Relaxed structures from a DFT study of HCOOH adsorbed on Ru(10-15) precovered with 1.8 (Cp) per nm²

They can include metastable forms and reference structures, such as a clean host or a free molecule. Learned potentials proposed many of the starting structures, and made any amorphous part.

A slab (C16H17O2Ru100), relaxed in rev-vdW-DF2 with the first 50 atoms held:
135
Lattice="14.2115 0 0 -6.4626 11.9131 0 0 0 22.5" pbc="T T F"
Ru 7.378 0.919 6
Ru 6.086 3.301 6
Ru 4.793 5.684 6
Ru 3.501 8.067 6
Ru 2.208 10.449 6
Ru 0.273 0.148 6.134
Ru -1.02 2.53 6.134
Ru -2.312 4.913 6.134
Ru -3.605 7.296 6.134
Ru -4.897 9.678 6.134
Ru 4.793 1.058 6.804
Ru 3.501 3.441 6.804
Ru 2.208 5.824 6.804
Ru 0.916 8.206 6.804
Ru -0.377 10.589 6.804
Ru 11.899 0.287 6.937
Ru 10.607 2.67 6.937
Ru 9.314 5.053 6.937
Ru 8.022 7.435 6.937
Ru 6.729 9.818 6.937
Ru 2.208 1.198 7.607
Ru 0.916 3.581 7.607
Ru -0.377 5.963 7.607
Ru -1.669 8.346 7.607
Ru -2.962 10.729 7.607
Ru 9.314 0.427 7.741
Ru 8.022 2.81 7.741
Ru 6.729 5.192 7.741
Ru 5.437 7.575 7.741
Ru 4.144 9.957 7.741
Ru -0.377 1.338 8.411
Ru -1.669 3.72 8.411
Ru -2.962 6.103 8.411
Ru -4.254 8.485 8.411
Ru -5.547 10.868 8.411
Ru 6.729 0.567 8.544
Ru 5.437 2.949 8.544
Ru 4.144 5.332 8.544
Ru 2.852 7.714 8.544
Ru 1.559 10.097 8.544
Ru 11.25 1.477 9.214
Ru 9.957 3.86 9.214
Ru 8.665 6.242 9.214
Ru 7.372 8.625 9.214
Ru 6.08 11.008 9.214
Ru 4.144 0.706 9.348
Ru 2.852 3.089 9.348
Ru 1.559 5.471 9.348
Ru 0.267 7.854 9.348
Ru -1.026 10.237 9.348
Ru 8.672 1.626 10.013
Ru 7.385 4.003 10.02
Ru 6.082 6.386 10.014
Ru 4.788 8.766 10.019
Ru 3.499 11.153 10.006
Ru 1.577 0.852 10.14
Ru 0.278 3.237 10.12
Ru -1.019 5.614 10.126
Ru -2.309 7.997 10.115
Ru -3.604 10.383 10.13
Ru 6.069 1.765 10.804
Ru 4.799 4.143 10.762
Ru 3.499 6.521 10.775
Ru 2.204 8.911 10.779
Ru 0.908 11.294 10.789
Ru 13.187 0.985 10.932
Ru 9.305 8.135 10.929
Ru 8.003 10.51 10.947
Ru 11.888 3.353 10.955
Ru 10.581 5.75 10.955
Ru 3.495 1.894 11.646
Ru 2.2 4.272 11.64
Ru 0.864 6.639 11.605
Ru -0.4 9.029 11.634
Ru -1.695 11.415 11.64
Ru 10.581 1.112 11.722
Ru 9.288 3.498 11.734
Ru 7.983 5.879 11.731
Ru 6.702 8.273 11.699
Ru 5.419 10.642 11.699
Ru 0.91 2.042 12.321
Ru -0.424 4.429 12.331
Ru -1.69 6.766 12.325
Ru -2.965 9.178 12.315
Ru -4.294 11.553 12.333
Ru 7.958 1.241 12.479
Ru 6.694 3.648 12.465
Ru 5.396 5.96 12.464
Ru 2.787 10.809 12.456
Ru 4.128 8.405 12.55
Ru 11.304 4.591 13.085
Ru 8.738 9.311 13.131
Ru 7.401 11.782 13.137
Ru 12.603 2.212 13.156
Ru 2.838 6.174 13.232
Ru 10.014 6.975 13.155
Ru 1.552 8.561 13.238
Ru 0.318 10.962 13.216
Ru 5.534 1.397 13.328
Ru 4.134 3.796 13.274
H 3.364 1.102 14.739
C 4.622 7.813 14.747
C 3.957 9.077 14.743
H 5.701 7.689 14.835
H 4.464 10.036 14.842
H 10.816 0.639 15.055
C 11.871 0.911 15.055
H 7.769 6.346 15.105
C 3.656 6.768 15.121
C 8.563 7.091 15.078
C -3.568 8.058 15.149
C 8.349 8.537 15.122
C 2.546 8.868 15.116
C -4.554 9.151 15.146
C 6.514 11.869 15.114
C -0.018 0.733 15.163
O 4.214 0.978 15.233
C -0.412 2.152 15.172
C 4.907 2.233 15.176
O 4.155 3.329 15.224
C 12.372 2.229 15.299
C 9.949 6.812 15.304
C 2.373 7.432 15.278
H -2.504 8.204 15.328
H 0.278 2.971 15.373
H 7.429 8.986 15.5
H -4.317 10.143 15.531
H 6.397 10.853 15.493
H 0.933 0.393 15.576
H 11.793 3.088 15.639
H 3.941 5.865 15.666
H 10.371 5.87 15.654
H 1.988 9.605 15.697
H 1.52 6.981 15.786
H 5.75 2.186 15.887

A slab (C16H17O2Ru100), relaxed in rev-vdW-DF2 with the first 50 atoms held:
135
Lattice="14.2115 0 0 -6.4626 11.9131 0 0 0 22.5" pbc="T T F"
Ru 7.378 0.919 6
Ru 6.086 3.301 6
Ru 4.793 5.684 6
Ru 3.501 8.067 6
Ru 2.208 10.449 6
Ru 0.273 0.148 6.134
Ru -1.02 2.53 6.134
Ru -2.312 4.913 6.134
Ru -3.605 7.296 6.134
Ru -4.897 9.678 6.134
Ru 4.793 1.058 6.804
Ru 3.501 3.441 6.804
Ru 2.208 5.824 6.804
Ru 0.916 8.206 6.804
Ru -0.377 10.589 6.804
Ru 11.899 0.287 6.937
Ru 10.607 2.67 6.937
Ru 9.314 5.053 6.937
Ru 8.022 7.435 6.937
Ru 6.729 9.818 6.937
Ru 2.208 1.198 7.607
Ru 0.916 3.581 7.607
Ru -0.377 5.963 7.607
Ru -1.669 8.346 7.607
Ru -2.962 10.729 7.607
Ru 9.314 0.427 7.741
Ru 8.022 2.81 7.741
Ru 6.729 5.192 7.741
Ru 5.437 7.575 7.741
Ru 4.144 9.957 7.741
Ru -0.377 1.338 8.411
Ru -1.669 3.72 8.411
Ru -2.962 6.103 8.411
Ru -4.254 8.485 8.411
Ru -5.547 10.868 8.411
Ru 6.729 0.567 8.544
Ru 5.437 2.949 8.544
Ru 4.144 5.332 8.544
Ru 2.852 7.714 8.544
Ru 1.559 10.097 8.544
Ru 11.25 1.477 9.214
Ru 9.957 3.86 9.214
Ru 8.665 6.242 9.214
Ru 7.372 8.625 9.214
Ru 6.08 11.008 9.214
Ru 4.144 0.706 9.348
Ru 2.852 3.089 9.348
Ru 1.559 5.471 9.348
Ru 0.267 7.854 9.348
Ru -1.026 10.237 9.348
Ru 8.674 1.618 10.006
Ru 7.372 4.001 10.015
Ru 6.086 6.383 10.015
Ru 4.796 8.773 10.009
Ru 3.501 11.146 10.023
Ru 1.572 0.851 10.126
Ru 0.273 3.239 10.117
Ru -1.023 5.62 10.13
Ru -2.312 7.994 10.125
Ru -3.606 10.383 10.116
Ru 6.083 1.763 10.782
Ru 4.771 4.132 10.813
Ru 3.5 6.516 10.773
Ru 2.208 8.905 10.774
Ru 0.909 11.288 10.781
Ru 13.174 0.988 10.942
Ru 11.901 3.357 10.944
Ru 9.312 8.129 10.931
Ru 8.012 10.506 10.946
Ru 10.595 5.743 10.952
Ru 3.479 1.891 11.621
Ru 2.182 4.267 11.638
Ru 0.887 6.646 11.64
Ru -0.425 9.025 11.609
Ru -1.699 11.416 11.636
Ru 10.594 1.118 11.698
Ru 9.287 3.486 11.72
Ru 7.995 5.862 11.713
Ru 6.7 8.267 11.721
Ru 5.437 10.655 11.713
Ru 0.85 2.012 12.335
Ru -0.407 4.406 12.334
Ru -1.684 6.814 12.337
Ru -2.97 9.195 12.315
Ru -4.298 11.578 12.33
Ru 7.96 1.279 12.454
Ru 6.717 3.634 12.461
Ru 5.399 6.037 12.46
Ru 4.12 8.358 12.453
Ru 2.844 10.788 12.548
Ru 12.606 2.231 13.132
Ru 11.28 4.553 13.142
Ru 9.993 7.014 13.124
Ru 7.423 11.729 13.087
Ru 5.502 1.377 13.23
Ru 2.887 6.223 13.199
Ru 1.566 8.538 13.231
Ru 8.722 9.359 13.154
Ru 0.274 10.954 13.247
Ru 4.173 3.82 13.433
C 3.38 10.195 14.73
C 2.744 11.473 14.728
H 9.752 0.498 14.844
C 10.953 3.317 14.825
H 4.458 10.059 14.821
H 2.428 1.853 14.922
O 11.714 2.243 14.963
H 6.973 7.632 15.028
C 3.175 2.623 15.104
H 9.89 3.228 15.106
C 9.145 7.021 15.12
C 8.018 7.94 15.056
C 2.393 9.165 15.1
C 1.325 11.289 15.093
C 4.606 2.41 15.156
C -3.872 7.829 15.167
C -4.303 9.236 15.179
C 2.917 4 15.344
C 8.477 9.277 15.293
C 1.116 9.855 15.251
H 5.088 1.421 15.35
C 5.212 3.695 15.441
H 1.93 4.457 15.386
O 11.482 4.537 15.407
H 9.059 5.981 15.438
H -3.638 10.07 15.395
H -1.768 4.38 15.534
H -2.899 7.503 15.534
H 6.274 3.872 15.592
C 4.173 4.665 15.554
H 7.875 10.112 15.65
H 7.255 0.119 15.691
H 2.671 8.297 15.702
H 4.311 5.714 15.807
H 0.267 9.427 15.784

A slab (C16H17O2Ru100), relaxed in rev-vdW-DF2 with the first 50 atoms held:
135
Lattice="14.2115 0 0 -6.4626 11.9131 0 0 0 22.5" pbc="T T F"
Ru 7.378 0.919 6
Ru 6.086 3.301 6
Ru 4.793 5.684 6
Ru 3.501 8.067 6
Ru 2.208 10.449 6
Ru 0.273 0.148 6.134
Ru -1.02 2.53 6.134
Ru -2.312 4.913 6.134
Ru -3.605 7.296 6.134
Ru -4.897 9.678 6.134
Ru 4.793 1.058 6.804
Ru 3.501 3.441 6.804
Ru 2.208 5.824 6.804
Ru 0.916 8.206 6.804
Ru -0.377 10.589 6.804
Ru 11.899 0.287 6.937
Ru 10.607 2.67 6.937
Ru 9.314 5.053 6.937
Ru 8.022 7.435 6.937
Ru 6.729 9.818 6.937
Ru 2.208 1.198 7.607
Ru 0.916 3.581 7.607
Ru -0.377 5.963 7.607
Ru -1.669 8.346 7.607
Ru -2.962 10.729 7.607
Ru 9.314 0.427 7.741
Ru 8.022 2.81 7.741
Ru 6.729 5.192 7.741
Ru 5.437 7.575 7.741
Ru 4.144 9.957 7.741
Ru -0.377 1.338 8.411
Ru -1.669 3.72 8.411
Ru -2.962 6.103 8.411
Ru -4.254 8.485 8.411
Ru -5.547 10.868 8.411
Ru 6.729 0.567 8.544
Ru 5.437 2.949 8.544
Ru 4.144 5.332 8.544
Ru 2.852 7.714 8.544
Ru 1.559 10.097 8.544
Ru 11.25 1.477 9.214
Ru 9.957 3.86 9.214
Ru 8.665 6.242 9.214
Ru 7.372 8.625 9.214
Ru 6.08 11.008 9.214
Ru 4.144 0.706 9.348
Ru 2.852 3.089 9.348
Ru 1.559 5.471 9.348
Ru 0.267 7.854 9.348
Ru -1.026 10.237 9.348
Ru 8.667 1.62 10.004
Ru 7.369 4 10.019
Ru 6.086 6.381 10.014
Ru 4.789 8.768 10.018
Ru 3.501 11.152 10.005
Ru 1.568 0.856 10.126
Ru 0.28 3.24 10.135
Ru -1.024 5.615 10.113
Ru -2.305 7.996 10.129
Ru -3.596 10.385 10.124
Ru 6.082 1.762 10.765
Ru 4.789 4.132 10.799
Ru 3.495 6.52 10.778
Ru 2.204 8.912 10.78
Ru 0.91 11.295 10.785
Ru 13.168 0.987 10.939
Ru 11.891 3.367 10.932
Ru 10.59 5.732 10.95
Ru 9.292 8.122 10.925
Ru 8.017 10.515 10.916
Ru 3.485 1.878 11.635
Ru 0.863 6.641 11.615
Ru -0.409 9.033 11.637
Ru 10.583 1.107 11.709
Ru 9.267 3.492 11.721
Ru 2.184 4.268 11.655
Ru 7.994 5.875 11.736
Ru 6.701 8.263 11.719
Ru 5.418 10.651 11.71
Ru -1.679 11.436 11.66
Ru 0.856 2.047 12.329
Ru -0.387 4.422 12.318
Ru -1.722 6.8 12.331
Ru -2.988 9.126 12.321
Ru 2.8 10.815 12.449
Ru -4.267 11.546 12.383
Ru 7.941 1.242 12.477
Ru 6.679 3.616 12.473
Ru 5.432 6.006 12.458
Ru 4.129 8.42 12.551
Ru 12.554 2.249 13.135
Ru 9.994 6.967 13.077
Ru 8.687 9.339 13.111
Ru 7.429 11.721 13.115
Ru 11.29 4.587 13.156
Ru 2.836 6.184 13.233
Ru 1.549 8.582 13.24
Ru 0.317 10.959 13.211
Ru 5.507 1.388 13.296
Ru 4.119 3.817 13.32
C -4.275 11.433 14.634
C 3.974 9.155 14.733
H 5.679 7.723 14.845
C 4.602 7.874 14.751
H 4.513 10.1 14.82
C 0.928 0.237 14.911
H 9.448 2.812 14.93
H -3.307 11.879 14.887
C 10.48 3.152 15.001
C -4.548 10.016 14.965
C 11.632 2.264 15.098
C 4.118 2.635 15.064
C 3.603 6.858 15.121
C 2.556 8.987 15.103
H 0.91 1.295 15.175
O 4.863 1.55 15.202
C -1.414 3.109 15.196
C -1.887 4.503 15.222
C 10.89 4.495 15.276
C 2.338 7.562 15.275
H -3.764 9.329 15.285
C 8.274 9.876 15.283
C 7.658 11.2 15.266
H 11.549 1.224 15.419
H 3.078 2.573 15.434
H 5.662 3.753 15.506
H -1.256 5.351 15.48
H -0.449 2.821 15.612
O 4.686 3.862 15.569
H 10.24 5.311 15.595
H 3.865 5.973 15.702
H 2.008 9.75 15.659
H 1.478 7.141 15.795
H 7.822 9.011 15.77
H 6.729 11.434 15.789

A slab (C16H17O2Ru100), relaxed in rev-vdW-DF2 with the first 50 atoms held:
135
Lattice="14.2115 0 0 -6.4626 11.9131 0 0 0 22.5" pbc="T T F"
Ru 7.378 0.919 6
Ru 6.086 3.301 6
Ru 4.793 5.684 6
Ru 3.501 8.067 6
Ru 2.208 10.449 6
Ru 0.273 0.148 6.134
Ru -1.02 2.53 6.134
Ru -2.312 4.913 6.134
Ru -3.605 7.296 6.134
Ru -4.897 9.678 6.134
Ru 4.793 1.058 6.804
Ru 3.501 3.441 6.804
Ru 2.208 5.824 6.804
Ru 0.916 8.206 6.804
Ru -0.377 10.589 6.804
Ru 11.899 0.287 6.937
Ru 10.607 2.67 6.937
Ru 9.314 5.053 6.937
Ru 8.022 7.435 6.937
Ru 6.729 9.818 6.937
Ru 2.208 1.198 7.607
Ru 0.916 3.581 7.607
Ru -0.377 5.963 7.607
Ru -1.669 8.346 7.607
Ru -2.962 10.729 7.607
Ru 9.314 0.427 7.741
Ru 8.022 2.81 7.741
Ru 6.729 5.192 7.741
Ru 5.437 7.575 7.741
Ru 4.144 9.957 7.741
Ru -0.377 1.338 8.411
Ru -1.669 3.72 8.411
Ru -2.962 6.103 8.411
Ru -4.254 8.485 8.411
Ru -5.547 10.868 8.411
Ru 6.729 0.567 8.544
Ru 5.437 2.949 8.544
Ru 4.144 5.332 8.544
Ru 2.852 7.714 8.544
Ru 1.559 10.097 8.544
Ru 11.25 1.477 9.214
Ru 9.957 3.86 9.214
Ru 8.665 6.242 9.214
Ru 7.372 8.625 9.214
Ru 6.08 11.008 9.214
Ru 4.144 0.706 9.348
Ru 2.852 3.089 9.348
Ru 1.559 5.471 9.348
Ru 0.267 7.854 9.348
Ru -1.026 10.237 9.348
Ru 8.667 1.621 10.004
Ru 7.369 4 10.019
Ru 6.086 6.381 10.015
Ru 4.789 8.768 10.017
Ru 3.501 11.151 10.005
Ru 1.567 0.856 10.125
Ru 0.28 3.24 10.136
Ru -1.024 5.615 10.114
Ru -2.306 7.996 10.129
Ru -3.596 10.386 10.124
Ru 6.083 1.762 10.764
Ru 4.789 4.132 10.799
Ru 3.495 6.52 10.778
Ru 2.204 8.912 10.78
Ru 0.91 11.295 10.785
Ru 13.169 0.988 10.936
Ru 11.892 3.369 10.928
Ru 9.291 8.122 10.926
Ru 8.017 10.513 10.915
Ru 10.59 5.733 10.952
Ru 3.483 1.878 11.635
Ru 0.863 6.64 11.615
Ru -0.409 9.033 11.636
Ru 10.58 1.107 11.709
Ru 9.268 3.493 11.723
Ru 2.184 4.268 11.657
Ru 7.994 5.876 11.737
Ru 6.701 8.263 11.72
Ru 5.419 10.651 11.711
Ru -1.678 11.436 11.66
Ru 0.857 2.047 12.33
Ru -0.387 4.422 12.32
Ru -1.72 6.805 12.331
Ru -2.987 9.129 12.32
Ru 2.801 10.815 12.449
Ru -4.266 11.538 12.381
Ru 7.942 1.242 12.476
Ru 6.68 3.616 12.473
Ru 5.432 6.005 12.459
Ru 4.129 8.421 12.551
Ru 12.536 2.245 13.128
Ru 9.996 6.972 13.079
Ru 8.68 9.339 13.115
Ru 7.426 11.728 13.109
Ru 11.29 4.587 13.156
Ru 2.838 6.184 13.233
Ru 1.55 8.581 13.239
Ru 0.317 10.959 13.211
Ru 5.506 1.388 13.294
Ru 4.119 3.816 13.32
C -4.251 11.417 14.629
C 3.975 9.155 14.734
H 5.683 7.727 14.843
C 4.606 7.875 14.75
H 4.511 10.101 14.821
C 0.993 0.293 14.876
H 9.386 3.01 14.931
H -3.264 11.818 14.879
C 10.441 3.27 14.985
C -4.606 10.023 14.982
H 1.027 1.363 15.089
C 11.522 2.29 15.061
C 4.127 2.634 15.065
C 3.609 6.857 15.121
C 2.557 8.983 15.102
O 4.876 1.551 15.204
C -1.46 3.034 15.194
C -1.823 4.459 15.225
H 11.353 1.251 15.35
C 10.961 4.569 15.29
C 2.343 7.558 15.275
H -3.867 9.302 15.336
C 8.208 9.971 15.288
C 7.669 11.328 15.258
H 3.089 2.571 15.439
H 5.669 3.76 15.497
H -1.124 5.259 15.464
H -0.535 2.663 15.636
O 4.692 3.864 15.564
H 10.387 5.435 15.622
H 3.872 5.972 15.701
H 2.008 9.745 15.659
H 1.484 7.135 15.796
H 7.697 9.137 15.769
H 6.762 11.628 15.785
